Calculated properties

Cd–Bi pair (neutral atoms, isolated), lowest electronic state found, head-on collision, vs. center-of-mass energy / scalar-relativistic ωB97M-V (remark: not checked against measurements; lacks spin-orbit coupling, which matters here) / r_min at 1 eV: 2.358 Å / r_min at 3 eV: 2.119 Å / r_min at 10 eV: 1.841 Å / r_min at 30 eV: 1.576 Å / r_min at 100 eV: 1.290 Å